Calculated properties

Q: What does MACE-MPA-0 (machine-learned potential) give for ordered Zn0.8Hg0.2Te [R3m]?
A: The formation energy is -0.42 eV per atom.

Task: estimate the PET-OMat-S (machine-learned potential) result for Y4Ti4Ga3Ge [I4mm].
Answer: formation energy -0.50 eV per atom

Q: What does PBEsol give for LiCuInAlS4 [I-4]?
A: The formation energy is -0.89 eV per atom.

Task: estimate the r²SCAN result for La5Nb2O12 [C2/m].
Answer: formation energy -3.52 eV per atom

Task: estimate the r2SCAN+D3(BJ) result for Mo2SSe2Te [R3m].
Answer: formation energy -0.68 eV per atom

Q: What does MACE-MPA-0+D3(BJ) (machine-learned potential) give for CaZn3O4 [P-4m2]?
A: The formation energy is -1.89 eV per atom.

Q: What does PET-OMAD-S (machine-learned potential) give for Zr2AuC [P63/mmc]?
A: The formation energy is -0.76 eV per atom.

Q: What does BEEF-vdW give for Zr2NbC2N [I4/mmm]?
A: The formation energy is -0.97 eV per atom.

Q: What does r²SCAN give for Ni3AuSn2 [P6/mmm]?
A: The formation energy is -0.08 eV per atom.

Task: estimate the WC result for V4AuAlC2 [P-6m2] (remark: doubtful: it includes the strain energy of another functional's geometry).
Answer: formation energy -0.53 eV per atom

Task: estimate the HSE06 result for BiGaO3 [Cm].
Answer: formation energy -1.56 eV per atom

Q: What does OFR2 give for AgAuIn2 [P-3m1]?
A: The formation energy is -0.16 eV per atom.

Q: What does PET-OMAD-S (machine-learned potential) give for CaAuCu [Imm2]?
A: The formation energy is -0.45 eV per atom.

Q: What does r²SCAN give for TaW5Rh2 [P-4m2]?
A: The formation energy is 0.01 eV per atom.

Q: What does LDA give for FeCoB2 [Imm2]?
A: The formation energy is -0.32 eV per atom.

Task: estimate the LAK result for CsPbSb [P63mc].
Answer: formation energy -0.47 eV per atom